Calculated properties

Q: What does MS2 give for orthorhombic Cu2 Hg1 S2 Sb1 Se2 in Fmm2, orthorhombic (1 + 1 superlattice)?
A: The theoretical band-gap energy is 0.00 eV.